Computed values

Task: estimate the DFT-r2SCAN result for V8N (space group P42/mnm).
Answer: formation energy -0.39 eV/atom

Task: estimate the r2SCAN+rVV10 result for CaCdSn (space group Pnma).
Answer: formation energy -0.59 eV/atom

Q: What does DFT-r2SCAN give for LiTaTeO6 (space group R3)?
A: The formation energy is -2.08 eV/atom.

Q: What does DFT-r2SCAN give for CsBa2ZrS4F (space group I4/mcm)?
A: The formation energy is -2.29 eV/atom.

Task: estimate the DFT-HSE06 result for Na2TiN2 (space group I-42d).
Answer: formation energy -0.75 eV/atom

Q: What does r2SCAN+U give for Li2NiMnO4 (space group Imma)?
A: The formation energy is -1.92 eV/atom.

Experimentally, BeH2 (phase not stated) has a formation enthalpy of -19 kJ/mol (298 K).
Task: estimate the DFT-r2SCAN result for body-centered orthorhombic beryllium dihydride.
Answer: formation energy -0.09 eV/atom

Q: What does r2SCAN+U give for rubidium iron molybdate (space group P-3m1)?
A: The formation energy is -1.98 eV/atom.

Q: What does DFT-PBE give for Nb9Ru4Os3 (space group Pm-3m)?
A: The formation energy is -0.21 eV/atom.

Q: What does DFT-r2SCAN give for β-silver vanadium trioxide (space group C2/m)?
A: The formation energy is -1.82 eV/atom.

Task: estimate the r2SCAN+rVV10 result for BaSr4In2Bi (space group I4/mcm).
Answer: formation energy -0.66 eV/atom

Q: What does DFT-r2SCAN give for AuCdSn (space group F-43m)?
A: The formation energy is -0.20 eV/atom.